Task: estimate the r2SCAN meta-GGA result for SiO2 (No. 152) (α-quartz, uniaxial compression along [0001], all other stress components relaxed) (remark: on a k-mesh that may miss the band edges).
Answer: calculated bandgap under a compressive strain of 10% 6.49 eV and calculated bandgap under a compressive strain of 12% 6.38 eV

Task: estimate the rev-vdW-DF2//r2SCAN+rVV10 result for the reaction CBr4(g) → CBr3* + Br* (dissociative adsorption; CBr3 goes to the P atom and Br to the In atom) at two top atoms that surface each other across a trough (bare In and bare P) on clean (110)-oriented InP surface (cell cross-section 1.47 nm² parallel to the surface) (remark: r2SCAN+rVV10 missed its lab check on barriers; its electronic state is in doubt; other bonds change too).
Answer: reverse barrier 1.70 eV

Q: What does r2SCAN on PBEsol geometries give for randomly located nitrogen interstitial defects (N_i) in Co (No. 194) (6.2 for every 100 sites of the host lattice, starting from ferromagnetic order) (remark: this functional tends to overestimate metals' moments)?
A: The magnetic moment magnitude averaged over atoms is 1.63 μ_B and the largest absolute magnetic moment on any atom is 1.95 μ_B.

Q: What does ωB97M-V//r2SCAN+rVV10 give for the reaction In* + pyridine(g) → In(py)* (py = pyridine) at a top In atom (originally bonded to 3 O and 3 F) on fluorinated bixbyite In2O3(111), with 3.4 F per nm² (1.78 nm² cell) (remark: not checked against measurements; a state may be metastable)?
A: The reaction energy ΔE for taking up the ligand is -0.74 eV.

Q: What does optB88-vdW//rev-vdW-DF2 give for *CH3CH(CH2)NC(CH2)N → *CH3C(CH2)NC(CH2)N + *H on the Ni/Si-terminated NiSi(111) facet (remark: the same calculation in rev-vdW-DF2 missed its lab check; a much lower path may exist)?
A: The Ea from the adsorbed reactant is 1.31 eV.

Q: What does DFT (PBEsol) give for Ga-doped m-Hf0.75Zr0.25O2 (P21/c), 6.25 cat% Ga, with 1.56% compensating O vacancies (no applied stress, one SQS realization with cell contents Hf23Zr7Ga2O63)?
A: The ⟨ε^S⟩, static relative permittivity is 18.7, the minimum principal static dielectric constant (clamped, constant strain) is 15.7, the middle eigenvalue of the static dielectric tensor at fixed strain is 19.3 and the highest principal static k value at fixed strain is 21.0.

Q: What does r2SCAN ΔSCF give for a germanium–vacancy defect pair (Ge_Si–Vac_Si) in diamond cubic Si (No. 227) (charge +2, atom: Si with 3 Si at 2.35 to 2.38 Å and 1 Ge at 2.41 Å, 2.4 Å from the defect) (remark: such values missed their lab check; one k-point can split like atoms by about 0.3 eV; the frozen core may make Si's shifts 10 to 20% too large)?
A: The initial-state Si 2p binding-energy shift with respect to the pristine crystal is 0.61 eV.

Q: What does TASK give for a carbon dangling bond back-bonded to three silicon atoms near the interface of Al2O3 with the (0001) face of 4H-SiC (1.1 Å from the Al2O3/4H-SiC(000-1) C-face interface (interface 2), on the 4H-SiC side) (remark: one site in one model; one charge is only metastable; the same calculation in HSE06 failed its lab check)?
A: The defect level (+1/0) above EV of 4H-SiC is -0.37 eV.

Q: What does r2SCAN+rVV10 give for the reaction Si-O + HF → Si-F + H-O of one molecule with one Si-O bond in organosilicate glass (SiCOH) with one methyl group to three Si (modelled as Si30C10O55H30) (lowest found in a search over such bonds) (remark: this method missed its lab check on reaction energies; the glass is a bond-switching model)?
A: The ΔEr with respect to the isolated gas molecule and the empty glass host (exothermic if < 0) is -0.98 eV.

Q: What does DFT (PBEsol) give for Zn at the (10-11)[1-210] symmetric tilt grain boundary in hcp Ru (one solute atom per 0.66 nm²) (remark: only its sign in r2SCAN was checked against measurements)?
A: The Rice-Wang strengthening energy per solute atom (positive = strengthening, negative = embrittling), solute in its most stable site on either fracture surface is -1.00 eV.

Q: What does optB88-vdW//rev-vdW-DF2 give for the transfer of one (CH3)3CN ligand from adsorbed Mo((CH3)3CN)2 to the Mo(111) surface (leaving adsorbed Mo((CH3)3CN)) (remark: the same calculation in rev-vdW-DF2 missed its lab check)?
A: The Ea from the adsorbed reactant is 1.25 eV.

Q: What does B2GP-PLYP-D3(BJ)//ωB97X-D3(BJ) give for the gas-phase dissociative ionization e⁻ + MoO(OH)2 → Mo(OH)2⁺ + O + 2 e⁻ (remark: not checked against measurements; a ground state's spin is unsure)?
A: The 0 K thermochemical threshold energy is 13.86 eV.

Q: What does r2SCAN+rVV10 give for a supported Ru_3 cluster on bare IrO2(110) (minimum-energy surface-parallel geometry) (remark: the thin slab distorts)?
A: The shortest Ru-Ru internuclear distance in the cluster is 2.29 Å, the shortest distance to a surface O atom is 1.98 Å, the Q_Bader of the cluster is 1.67 e, the cluster net spin magnetic moment from Hirshfeld analysis is 4.1 μ_B and the adhesion energy of the cluster to the support, without cluster relaxation energy (positive = attractive) is 9.35 eV.

Task: estimate the B3LYP-D4/C-PCM result for the first intermediate in the aqueous cleavage of the Si-N bond of Si(OSiH3)2(NH2)-NHSiH3 (a cluster model of silicon oxynitride) by HF (3 further explicit waters, etchant at 1 mol/L, associative path; at this point: adduct).
Answer: Si–N distance to the leaving group 1.718 Å, new Si–F bond length 1.731 Å and angle between the newly formed bond and the leaving-group bond 90 deg

Q: What does detailed balance with unit sticking on RPBE//rev-vdW-DF2 give for Al(CH3)F2 on Al/Ir-terminated IrAl(110) (remark: the same calculation in rev-vdW-DF2 missed its lab check on binding energies)?
A: The desorption rate constant at 200 °C, log10(k/s⁻¹) is 4.7, the desorption rate constant at 300 °C, log10(k/s⁻¹) is 7.0 and the desorption rate constant at 400 °C, log10(k/s⁻¹) is 8.5.

Task: estimate the HSE06 (partly with r2SCAN force constants) + T-matrix and Boltzmann transport result for a selenium dopant on an arsenic site (Se_As) in zinc-blende AlAs (No. 216) (charge state +1, free-carrier scattering neglected, defect concentration 1 × 10²⁰ cm⁻³) (remark: the same calculation in r2SCAN missed its lab check on dopants that give free carriers; the change in the bonds probably reaches beyond the atoms calculated).
Answer: mean inverse phonon lifetime at 0.5 THz from the defect mass difference alone 4.6e-05 ns⁻¹, mean inverse phonon lifetime at 1 THz from the defect mass difference alone 0.00084 ns⁻¹, mean inverse phonon lifetime at 1.5 THz from the defect mass difference alone 0.0054 ns⁻¹, mean inverse phonon lifetime at 2 THz from the defect mass difference alone 0.026 ns⁻¹, mean inverse phonon lifetime at 3 THz from the defect mass difference alone 0.27 ns⁻¹ and mean inverse phonon lifetime at 4 THz from the defect mass difference alone 0.26 ns⁻¹

Task: estimate the RPBE on rescaled rev-vdW-DF2 geometries result for Mg in place of one Ni atom in the top plane of the Ni-terminated δ-Ni2Si(100) surface (axes b < a < c) (remark: the same calculation in rev-vdW-DF2 missed its lab check on pure metals; the clean slab may be magnetic; run without spin, though it may be magnetic).
Answer: Mg-on-Ni substitutional formation energy E_form with chemical potentials from the elemental solids (Ni ferromagnetic) -0.24 eV

Task: estimate the HSE06 hybrid DFT result for a gallium vacancy defect (Vac_Ga) in beta-Ga2O3 (charge +2, spin 3/2, on the Ga site with 4 O at a mean 1.84 Å, about C1 symmetry, nucleus: Ga with 4 O at 1.83 to 1.87 Å, 6.17 Å from the atom with the most spin, mean of 2 alike) (remark: a lower, rearranged state exists; the state is in doubt; the ground state is unsure; the isotropic part lacks core polarization).
Answer: gallium-69 hyperfine parameter along the principal axis of weakest coupling -15.3 MHz, ⁶⁹Ga principal hyperfine coupling constant (second largest in magnitude) -16.2 MHz and ⁶⁹Ga A-tensor eigenvalue of largest magnitude -16.3 MHz

Task: estimate the LAK on r2SCAN geometries result for a Zn atom (bonded to 4 O at 1.94 to 2.06 Å) in amorphous In-Ga-Zn-O (In:Ga:Zn = 3:1:2) (quenched sample no. 6, free of defects) (remark: such values missed their lab check; a learned potential made the glass).
Answer: ⁶⁷Zn quadrupolar coupling constant C_Q 13.7 MHz

Task: estimate the rev-vdW-DF2 result for the surface reaction CH3C(ads) + O(ads) → CH2C(ads) + OH(ads) on Ir(211).
Answer: C-H bond length in the transition state (breaking bond) 1.40 Å, H-O bond length in the transition state (forming bond) 1.19 Å, rigid-slab imaginary frequency at the first-order saddle point, given as a positive number 1364 cm^-1, net Bader charge of the adsorbate at the transition state -0.82 e and E_ZPE(TS) − E_ZPE(IS) -0.14 eV

Task: estimate the r2SCAN ΔSCF on r2SCAN+rVV10 geometries result for an O atom (bonded to O of the surface; accepting 2 H bonds from O) of adsorbed atomic O on hydroxylated MgO(111) (13.1 bridging OH/nm²) (adsorbed at an areal density of 1.09/nm²) (remark: at best metastable, as a reacted form is lower).
Answer: O 1s CLS in the initial-state approximation, relative to the substrate peak 1.54 eV

Task: estimate the rev-vdW-DF2 result for the band of the O-H stretch of hydrogen-bonded OH bonded to two Hf (2 modes per cell) at the reacting site before the step O-H* + Hf(OMe)4 → O-Hf(OMe)3* + MeOH on hydroxylated monoclinic HfO2(-111), with 2.3 terminal OH and 2.3 bridging OH per nm² (1.3 nm² cell) (remark: not checked against measurements).
Answer: IR intensity per cell with the field normal to the surface 74 km/mol

Q: What does r2SCAN on rescaled PBEsol geometries give for an unsupported 1.8-nm-thick nanosheet with (110) faces, made of CoAl (No. 221) (9-layer slab at 300 K, current in the [001] direction) (remark: not checked against measurements)?
A: The ballistic conductance per unit width at E − EF = -0.2 eV is 13.9 G₀/nm, the ballistic conductance per unit width at E − EF = -0.1 eV is 13.0 G₀/nm, the ballistic conductance per unit width at E − EF = +0.1 eV is 12.9 G₀/nm and the ballistic conductance per unit width at E − EF = +0.2 eV is 14.2 G₀/nm.

Task: estimate the rev-vdW-DF2 result for the reaction RhO(cod)* → Rh(cod)* + O* on Rh(211) (cod: 1,5-cyclooctadiene).
Answer: Rh-O bond length in the transition state (breaking bond) 2.78 Å, rigid-slab imaginary frequency at the first-order saddle point, given as a positive number 154 cm^-1, net Bader charge of the adsorbate at the transition state -0.43 e and E_ZPE(TS) − E_ZPE(IS) -0.03 eV

Q: What does r2SCAN+rVV10 give for an N atom (bonded to 2 C and Sn, and to Ga of the surface; one of 2 alike) of intact adsorbed Sn(NMe2)4 on a-InGaZnO4 functionalized with OH at 6.9 groups/nm² (adsorbed at an areal density of 0.86/nm²) (remark: one small patch, and a learned potential made the glass; the surface is metastable, as it has a lower form; at best metastable, as a reacted form is lower)?
A: The d(N–C) is 1.48 Å, the d(N–Sn) is 2.13 Å, the interatomic distance of the N-Ga bond (adsorbate to substrate) is 2.29 Å and the height h above the top non-H atom of the adsorbate-free slab is 0.0 Å.

Task: estimate the scalar-relativistic LDA result for an isolated pair of neutral Se and Mo atoms (lowest electronic state found, relative to the separate atoms) (remark: not checked against measurements).
Answer: interatomic potential at 1.3 Å 42.64 eV, interatomic potential at 1.4 Å 25.63 eV, interatomic potential at 1.5 Å 14.23 eV, interatomic potential at 1.6 Å 6.822 eV, interatomic potential at 1.8 Å -0.907 eV and interatomic potential at 2 Å -3.717 eV

Q: What does scalar-relativistic r2SCAN give for a neutral Xe atom interacting with a neutral Cs atom in vacuum (cesium projectile, xenon target at rest, energies in the laboratory system, classical scattering by the repulsive branch of the lowest state identified) (remark: not checked against measurements)?
A: The stopping cross section due to elastic nuclear collisions at 201 eV is 719 eV Å², the stopping cross section due to elastic nuclear collisions at 604 eV is 1270 eV Å², the stopping cross section due to elastic nuclear collisions at 2012 eV is 2240 eV Å² and the stopping cross section due to elastic nuclear collisions at 6037 eV is 3500 eV Å².

Q: What does ωB97M-V//ωB97X-D3(BJ) give for the electron-induced dipolar dissociation of gaseous MoH(CO)2 into H⁻ and Mo(CO)2⁺ (remark: not checked against measurements)?
A: The 0 K thermochemical threshold energy is 8.71 eV.

Task: estimate the binary-encounter-Bethe (BEB) theory on Hartree-Fock orbitals with an ωB97M-V threshold result for gaseous Ir(MeCp)(CO) (name: carbonyl(methylcyclopentadienyl)iridium) (remark: not checked against measurements; Hartree-Fock's electronic state may differ from DFT's; a ground state's spin is unsure).
Answer: Maxwellian electron-impact ionization rate coefficient at Te = 2 eV 1.1e-15 m³/s, Maxwellian electron-impact ionization rate coefficient at Te = 3 eV 6.2e-15 m³/s, Maxwellian electron-impact ionization rate coefficient at Te = 5 eV 3.2e-14 m³/s and Maxwellian electron-impact ionization rate coefficient at Te = 10 eV 1.5e-13 m³/s

Task: estimate the HSE06+rVV10 on r2SCAN+rVV10 geometries result for one Na atom on a perfect, vacancy-free 1T-TiS2 ML sheet (freestanding) (remark: the same calculation in r2SCAN+rVV10 missed its lab check).
Answer: adsorption energy at the most stable site, relative to the isolated atom (positive = bound) 2.78 eV and saddle-point energy for passing through, measured from the free-atom limit 1.56 eV

Task: estimate the rev-vdW-DF2 result for Al(CH3)2 on Al/Ni-terminated NiAl(110) with preadsorbed Cp (2.4 nm⁻²) (1.64 nm² of surface per periodic cell) (remark: the search may have missed a lower arrangement of the layer).
Answer: minimum adsorbate–surface Al–Ni distance 2.53 Å, nearest-neighbour distance from adsorbate Al to surface Al 2.92 Å, adsorbate Al–C bond length 2.01 Å and adsorbate C–H bond length 1.10 Å

Q: What does LAK on r2SCAN geometries give for an O atom (neighbours Zn at 2.05 Å (which has 4 O), In at 2.30 Å (5 O), In at 2.33 Å (5 O); H at 0.972 Å; 0.97 Å from the defect) at an O vacancy holding two H (charge +1; as one H on metal and a hydroxyl; the missing O was bonded to 2 In and 1 Ga; nearest metals Ga at 1.9 Å, In at 2.4 Å, In at 2.5 Å, Zn at 3.2 Å and Zn at 3.7 Å) in amorphous In-Ga-Zn-O (In:Ga:Zn = 5:1:6) (remark: a learned potential made the glass; this form is never the stable one in HSE06)?
A: The s-projected atomic spin population (PAW sphere) is 0.004 electrons and the atomic p spin population (PAW sphere) is 0.047 electrons.